Computed values

crystal	symmetry	system	method	remark	result
lanthanum orthoferrite (LaFeO<sub>3</sub>)	-	Hf on the La site, on 1 of 8 sublattice sites	PBEsol	-	DOS near E<sub>F</sub> (about ±0.4 eV) 0.542 states/eV per atom; degree of spin polarisation around E<sub>F</sub> -66.88 %; total magnetization of the cell 24.71 μB; maximum spin magnetic moment on a single atom 2.981 μB
InGaSSe<sub>2</sub>	R3m, #160	free-standing 2D crystal, 2-layer slab	r²SCAN+rVV10	doubtful	work function φ 4.03 eV
RuIrO4	I41md	(110) surface, 6.7 Å film	optB86b-vdW	doubtful: it includes the strain energy of another functional's geometry	surface energy 2.18 J/m2
VMo<sub>8</sub>	I4/mmm, #139	-	HSE06	-	calculated band gap E<sub>g</sub> 0.00 eV
NiV<sub>2</sub>Se<sub>4</sub>	C2/m, #12	(0 1 0) surface, 8.3 Å slab	LDA	-	work function φ 5.05 eV
HfTiSi	P-62m, #189	(10-10) surface, 18.0 Å slab	r2SCAN	-	average distance from each atom to its closest neighbor 2.631 Å; height difference between the highest and lowest nuclei in the film 16.61 Å; min. internuclear distance 2.521 Å
Te<sub>2</sub>Se	P6<sub>3</sub>mc, #186	free-standing 2D crystal, 2-layer slab	TASK	-	calculated direct gap E<sub>g</sub>,dir 0.982 eV
B<sub>5</sub>As<sub>3</sub>Sb<sub>2</sub>	C2, #5	(1 0 0) surface, 11.7 Å slab	r²SCAN+D3(BJ)	-	surface energy 1.92 J/m2
YSi<sub>2</sub>	P6/mmm, #191	Re on the Y site, x_Re = 12.5%	r2SCAN	-	DOS near E<sub>F</sub> (about ±0.4 eV) 0.379 states/eV per atom
MgPb<sub>2</sub>SSe<sub>2</sub>	Imm2, #44	(1 0 0) surface, 10.2 Å slab	HSE06	-	calculated band gap E<sub>g</sub> 0.65 eV
wolframite InNbO<sub>4</sub>	-	(0 1 0) surface, 5.8 Å slab	HSE06	-	surface energy 0.72 J/m2
Rb<sub>2</sub>ZrBr<sub>5</sub>Cl	I4mm, #107	-	LDA	doubtful: it includes the strain energy of another functional's geometry	formation energy -1.94 eV atom⁻¹
LuIrAl	P-62m, #189	-	r²SCAN+SOC	doubtful: it includes the strain energy of another functional's geometry	formation energy -1.02 eV atom⁻¹
ZnIn<sub>2</sub>	Fm-3m, #225	Ge on the In site, on 1 of 16 sublattice sites	r2SCAN	doubtful	substitution energy 0.58 eV
Ca<sub>3</sub>Mg<sub>4</sub>Y<sub>2</sub>	P-3m1, #164	(10-11) surface, 12.9 Å slab	PET-OMAD-S (machine-learned potential)	-	surface energy 0.72 J/m2
HfZr<sub>3</sub>P<sub>3</sub>O	Immm, #71	-	GAM	-	DOS near E<sub>F</sub> (about ±0.4 eV) 0.540 states/eV per atom
Ti<sub>4</sub>NiAl<sub>7</sub>	Immm, #71	(0 0 1) surface, 12.0 Å slab	HSEsol	doubtful: it includes the strain energy of another functional's geometry	surface energy 2.02 J/m2
ordered In<sub>0.25</sub>Ga<sub>0.75</sub>	I4/mmm, #139	-	LDA	doubtful: it includes the strain energy of another functional's geometry	formation energy 0.05 eV atom⁻¹
MnNiSn	F-43m, #216	Al on the Ni site, on 1 of 8 sublattice sites	PBEsol	-	degree of spin polarisation around E<sub>F</sub> 21.67 %; total magnetization of the cell 27.34 μB; maximum spin magnetic moment on a single atom 3.404 μB
As<sub>3</sub>Se<sub>2</sub>SCl<sub>3</sub>	R3, #146	-	HSE06+D3(BJ)	-	formation energy -0.39 eV atom⁻¹
SrCuGaN	P4/nmm	(100) surface, 3.7 Å film	r²SCAN+SOC	doubtful	work function φ 2.35 eV
ScSnO<sub>2</sub>	R-3m, #166	Mn on the Sn site, on 1 of 7 sublattice sites	PBEsol	-	DOS near E<sub>F</sub> (about ±0.4 eV) 0.114 states/eV per atom; degree of spin polarisation around E<sub>F</sub> -5.98 %; total magnetization of the cell 3.639 μB; maximum spin magnetic moment on a single atom 3.333 μB
V<sub>3</sub>MnGa<sub>2</sub>C<sub>2</sub>	P3m1, #156	Pb on the Ga site (next to 6 Ga and 6 V), x_Pb = 12.5%	BEEF-vdW	-	DOS near E<sub>F</sub> (about ±0.4 eV) 0.658 states/eV per atom; degree of spin polarisation around E<sub>F</sub> 2.81 %; total magnetization of the cell 7.585 μB; maximum spin magnetic moment on a single atom 1.861 μB
MnCo<sub>2</sub>In	Fm-3m, #225	-	HSE03	-	DOS near E<sub>F</sub> (about ±0.4 eV) 0.557 states/eV per atom; degree of spin polarisation around E<sub>F</sub> -59.27 %; maximum spin magnetic moment on a single atom 3.796 μB
Mo<sub>2</sub>CuAl<sub>9</sub>	P312, #149	neutral interstitial C atom, 36 atoms per supercell, pure elements as reference	r2SCAN	-	defect formation enthalpy ΔH<sub>f</sub> 1.00 eV
SiTe	Cmc2<sub>1</sub>, #36	free-standing 2D crystal, 3-layer slab	r²SCAN+D3(BJ)	-	cleavage energy E<sub>cl</sub> 0.31 J/m2
InS	R-3m, #166	free-standing 2D crystal, 1 layer thick	r²SCAN+D3(BJ)	-	E<sub>vac</sub> − E<sub>VBM</sub> 6.62 eV
Ga<sub>2</sub>Al<sub>2</sub>NP<sub>3</sub>	R3m, #160	(11-20) surface, 5.5 Å slab	HSE06	-	calculated band gap E<sub>g</sub> 1.45 eV
Cd3SSeTe	P63mc	(10-10) face, d_slab = 11.3 Å	mBEEF	-	electron affinity (EA) 4.31 eV
CuNi3Sn2Sb	Cm	(010) surface, 4.0 Å film	BEEF-vdW	doubtful: it includes the strain energy of another functional's geometry	surface energy 0.99 J/m2
Pd<sub>9</sub>Cu<sub>2</sub>Zn	P4/mmm, #123	Cd on the Zn site, on 1 of 4 sublattice sites	r²SCAN+SOC	-	substitution energy 0.27 eV
MnCu<sub>3</sub>Al<sub>6</sub>	P3m1, #156	Hg on the Al site (site 3 of 6), on 1 of 24 sublattice sites	PBEsol+DMFT	-	largest paramagnetic-state d-shell local moment at long times 1.372 μB; largest equal-time local magnetic moment of any d shell 2.259 μB